First-principles data

| Compound | Symmetry | Case | Functional | Result |
|---|---|---|---|---|
| Ca4 Hg1 Mn1 O6 | C2/m | - | r2SCAN+rVV10 | E_f -2.57 eV per atom |
| Mg1 Sn1 Zr2 | I4/mmm | (100) slab, 6.5 Å thick | MS1 | density of states N(E) averaged over approximately E_F ± 0.2 eV 0.867 states/eV per atom |